Calculated properties

[vdW-DF3-opt1] Hf3Zr5In2Bi2 (space group Imm2) (remark: doubtful: it includes the strain energy of another functional's geometry): energy of mixing from Hf4InBi and Zr4InBi in the Cmmm structure = 0.608 meV/atom